cubic CdTe, [110], [001] shear strain component = +0.75% by DFT-PBEsol → calculated bandgap 0.60 eV; vs lab value: unstrained CdTe (F-43m): band gap = 1.45 eV (bulk)
MgY3N in Pm-3m by PET-MAD-S 1.6 (machine-learned potential) → bulk elastic modulus 74 GPa
orthorhombic Zr4CN in No. 65, biaxially strained by -1% in the (010) plane by DFT-r2SCAN → calculated bandgap 0.00 eV
HfTiNbN3 in I4mm by DFT-HSE06 → electronic density of states near the Fermi level (within about 0.2 eV) 0.250 states/eV per atom, G_H 165.2 GPa, polycrystalline Young's modulus (Hill) 417.6 GPa, c11 571.6 GPa, c12 245.6 GPa, c13 118.8 GPa